First-principles data

Crystal & Case & Theory & Remark & Result \\
\hline
vitreous GeSe₂ & one NH3 molecule, at one cell's bottleneck, in a ring of 10 Ge and 10 Se atoms, centred 2.37 Å from the nearest atom of the undisturbed glass, closest contact N to Se 2.65 Å, at the transition state & r²SCAN+rVV10 & a learned potential made the glass; the top is approximate, as no saddle converged & highest harmonic frequency of the guest (host atoms fixed) 3560 cm-1; 2nd highest harmonic vibrational wavenumber of the guest in the rigid glass 3540 cm-1; harmonic vibrational frequency of the guest's 3rd highest mode with the glass atoms frozen 3420 cm-1; 4th highest harmonic frequency of the guest (host atoms fixed) 1630 cm-1; 5th highest harmonic frequency of the guest (host atoms fixed) 1610 cm-1; 6th highest harmonic frequency of the guest (host atoms fixed) 1050 cm-1 \\
organosilicate glass (SiCOH) with CH2 as a quarter of its bridges (modelled as Si32C16O48H32) & one HF molecule, at one cell's bottleneck, in a ring of 8 Si, 2 C and 6 O atoms, centred 2.17 Å from the nearest atom of the undisturbed glass, closest contact H to O 1.57 Å, at the transition state & r²SCAN+rVV10 & the glass is a bond-switching model & highest harmonic frequency of the guest (host atoms fixed) 3380 cm-1; 2nd highest harmonic vibrational wavenumber of the guest in the rigid glass 910 cm-1; harmonic vibrational frequency of the guest's 3rd highest mode with the glass atoms frozen 680 cm-1; 4th highest harmonic frequency of the guest (host atoms fixed) 310 cm-1; 5th highest harmonic frequency of the guest (host atoms fixed) 210 cm-1 \\
hydrogenated amorphous silicon, with 10% H (modelled as H12Si108) & one Xe atom, at one cell's lowest site, centred 2.55 Å from the nearest atom of the undisturbed glass, closest contact Xe to H 2.72 Å, at rest & r²SCAN+rVV10 & a learned potential made the glass & highest harmonic frequency of the guest (host atoms fixed) 80 cm-1; 2nd highest harmonic vibrational wavenumber of the guest in the rigid glass 60 cm-1; harmonic vibrational frequency of the guest's 3rd highest mode with the glass atoms frozen 40 cm-1 \\
x = 1.5 composition of a-SiOₓ modeled by Si₄₄O₆₆ & one He atom, at one cell's bottleneck, in a ring of 7 Si and 6 O atoms, centred 2.16 Å from the nearest atom of the undisturbed glass, closest contact He to O 2.34 Å, at the transition state & r²SCAN+rVV10 & the glass is a bond-switching model & highest harmonic frequency of the guest (host atoms fixed) 450 cm-1; 2nd highest harmonic vibrational wavenumber of the guest in the rigid glass 390 cm-1 \\
vitreous LaAlO₃ & one Kr atom, at one cell's bottleneck, in a ring of 2 Al, 2 La and 4 O atoms, centred 2.11 Å from the nearest atom of the undisturbed glass, closest contact Kr to O 2.54 Å, at the transition state & r²SCAN+rVV10 & a learned potential made the glass; bonds of the glass change; a lower path may be missing & highest harmonic frequency of the guest (host atoms fixed) 240 cm-1; 2nd highest harmonic vibrational wavenumber of the guest in the rigid glass 220 cm-1 \\
vitreous Hf₂Si₂O₅N₂ & one H2O molecule, static, min.-energy site, 1 cell, d(center–nearest atom) = 2.22 Å in pristine glass, min. contact d(H···O) = 1.61 Å & r²SCAN+rVV10 & a learned potential made the glass; bonds of the glass change; for the intact gas, which may also react with the glass & highest harmonic frequency of the guest (host atoms fixed) 3450 cm-1; 2nd highest harmonic vibrational wavenumber of the guest in the rigid glass 2570 cm-1; harmonic vibrational frequency of the guest's 3rd highest mode with the glass atoms frozen 1590 cm-1; 4th highest harmonic frequency of the guest (host atoms fixed) 1100 cm-1; 5th highest harmonic frequency of the guest (host atoms fixed) 830 cm-1; 6th highest harmonic frequency of the guest (host atoms fixed) 680 cm-1 \\
vitreous GeS₂ & one N2 molecule, static, min.-energy site, 1 cell, d(center–nearest atom) = 3.3 Å in pristine glass, min. contact d(N···Ge) = 2.98 Å & r²SCAN+rVV10 & a learned potential made the glass & highest harmonic frequency of the guest (host atoms fixed) 2480 cm-1; 2nd highest harmonic vibrational wavenumber of the guest in the rigid glass 150 cm-1; harmonic vibrational frequency of the guest's 3rd highest mode with the glass atoms frozen 130 cm-1; 4th highest harmonic frequency of the guest (host atoms fixed) 110 cm-1; 5th highest harmonic frequency of the guest (host atoms fixed) 100 cm-1; 6th highest harmonic frequency of the guest (host atoms fixed) 80 cm-1 \\
vitreous HfAl₂O₅ & one Ar atom, static, min.-energy site, 1 cell, d(center–nearest atom) = 2.03 Å in pristine glass, min. contact d(Ar···O) = 2.67 Å & r²SCAN+rVV10 & a learned potential made the glass; bonds of the glass change & highest harmonic frequency of the guest (host atoms fixed) 240 cm-1; 2nd highest harmonic vibrational wavenumber of the guest in the rigid glass 220 cm-1; harmonic vibrational frequency of the guest's 3rd highest mode with the glass atoms frozen 130 cm-1 \\
vitreous As₂Se₃ & one H2 molecule, static, min.-energy site, 1 cell, d(center–nearest atom) = 3 Å in pristine glass, min. contact d(H···Se) = 3.00 Å & r²SCAN+rVV10 & a learned potential made the glass & highest harmonic frequency of the guest (host atoms fixed) 4310 cm-1; 2nd highest harmonic vibrational wavenumber of the guest in the rigid glass 350 cm-1; harmonic vibrational frequency of the guest's 3rd highest mode with the glass atoms frozen 310 cm-1; 4th highest harmonic frequency of the guest (host atoms fixed) 220 cm-1; 5th highest harmonic frequency of the guest (host atoms fixed) 170 cm-1; 6th highest harmonic frequency of the guest (host atoms fixed) 130 cm-1 \\
amorphous MgAl2O4 & one Ne atom, at one cell's bottleneck, in a ring of 2 Al, 2 Mg and 4 O atoms, centred 1.86 Å from the nearest atom of the undisturbed glass, closest contact Ne to Al 2.13 Å, at the transition state & r²SCAN+rVV10 & a learned potential made the glass & highest harmonic frequency of the guest (host atoms fixed) 450 cm-1; 2nd highest harmonic vibrational wavenumber of the guest in the rigid glass 350 cm-1 \\
amorphous SnO2 & one He atom, at one cell's lowest site, centred 2.41 Å from the nearest atom of the undisturbed glass, closest contact He to O 2.47 Å, at rest & r²SCAN+rVV10 & a learned potential made the glass & highest harmonic frequency of the guest (host atoms fixed) 360 cm-1; 2nd highest harmonic vibrational wavenumber of the guest in the rigid glass 240 cm-1; harmonic vibrational frequency of the guest's 3rd highest mode with the glass atoms frozen 160 cm-1 \\